Computed values

Q: What does rev-vdW-DF2 give for MoW2Se3Te3 in P3m1, #156?
A: The calculated energy gap is 0.00 eV.

Q: What does DFT-HSE06 give for B3 beryllium telluride?
A: The calculated minimum direct energy gap is 4.469 eV.
In experiments on it, the smallest direct gap is 4.1 eV (zinc blende, 300 K, optical reflection).

Task: estimate the DFT-HSE06 result for Ti3CrC4 in Cmmm, #65 (remark: doubtful: it includes the strain energy of another functional's geometry).
Answer: formation energy -0.66 eV atom⁻¹

Task: estimate the PBEsol+SOC result for Al3Cu2Co2 in C2/m.
Answer: density of electronic states g(E) within roughly 0.2 eV on either side of the Fermi level 0.627 states/eV per atom